{"compound": "GeSi3", "space_group": "Pmmn", "method": "HISS", "calculated bandgap [eV]": 1.37}
{"compound": "ZnO", "space_group": "P3m1", "system": "neutral O interstitial, 30-atom cell", "method": "DFT-r2SCAN", "displacement d_max of the most displaced host atom [Å]": 0.675}
{"compound": "hexagonal yttrium indate", "space_group": "P6_3cm", "method": "MACE-MPA-0 (machine-learned potential)", "ΔHf [eV/atom]": -2.73}
{"compound": "IrRhTi4 (101) surface", "space_group": "P4/mmm", "system": "8.7 Å film", "method": "DFT-PBEsol", "WF [eV]": 3.36}